Computed values

compound; space group; method; net moment [μB/atom]
InAlP₂ (indium aluminum phosphide); #156; LAK; 0.00
low-temperature LaIr₂Si₂; -; DFT (r2SCAN); 0.00
La2YTe3; P-62m; DFT (r2SCAN); 0.44
K₃Na₃Sc₂In₄O₁₂; #164; DFT (r2SCAN); 0.00
LiSbTeSe; R3m; DFT (r2SCAN); 0.00
cubic mercury(II) fluoride; -; DFT (r2SCAN); 0.00
YBi₃Ge₃Se₉S₃; #161; DFT (r2SCAN); 0.00
SnGe2N4; R-3m; HSE06+D3; 0.00